When the reaction N-SiH2(NHtBu)* + NH2 → N-SiH2(NH2)* + NHtBu (ligand's substitution by a radical; following N-H* + SiH2(NHtBu)2 → N-SiH2(NHtBu)* + tBuNH2; the grafted Si is bonded to one NH of the surface) on β-Si₃N₄(0001) surface with 6.0 NH₂/nm² and 6.0 NH/nm² (lateral cell area of 1.50 nm²) is calculated with r²SCAN+rVV10 (remark: not checked against measurements; a barrierless path may exist), the activation barrier from the start of the path is 0.06 eV, the saddle-point energy relative to the separated reactants is -0.23 eV, the reverse reaction barrier relative to the adsorbed product state is 0.44 eV and the overall reaction barrier, maximum energy rise from any state to a subsequent state, including product desorption is 0.40 eV.

When the reaction BH2* → BH* + H* (decomposition of an adsorbed fragment; the group's H moves to a surface C atom that is bonded to its site) at two bonded surface atoms (C-BH2 and bare C) on otherwise H-terminated diamond(110) (lateral cell size 1.07 nm²) is calculated with HSE06-D3(BJ)//r²SCAN+rVV10 with a ωB97M-V cluster correction (remark: r2SCAN+rVV10 missed its lab check on barriers; other bonds change too; the surface rearranged as it relaxed), the reaction barrier is 1.36 eV and the reverse activation energy is 1.17 eV.

When the reaction NH2N(CH3)2(g) → NH2* + N(CH3)2* (dissociative adsorption; NH2 goes to the N atom and N(CH3)2 to the Ga atom) at two top atoms that face each other across a trough (bare Ga and bare N) on clean GaN(10-10) (1.32 nm² cell) is calculated with HSE06-D3(BJ)//r²SCAN+rVV10 (remark: r2SCAN+rVV10 missed its lab check on barriers), the activation barrier relative to the adsorbed state is 2.88 eV, the saddle-point energy relative to the separated reactants is 0.59 eV and the reverse activation energy is 2.21 eV.

When the reaction SiH2Cl2 → SiH2Cl* + Cl* (dissociative adsorption) on anatase TiO₂(101) without adsorbates (lateral cell size 1.16 nm²) is calculated with rev-vdW-DF2//r²SCAN+rVV10 (remark: r2SCAN+rVV10 missed its lab check on barriers; other bonds change too), the energy barrier relative to the adsorbed reactants is 0.28 eV, the relative energy of the TS (separated reactants = 0) is -0.35 eV, the reverse barrier, transition-state energy minus that of an intermediate is 0.95 eV and the overall barrier height, max(E_j − E_i) over all states i and later states j is 0.28 eV.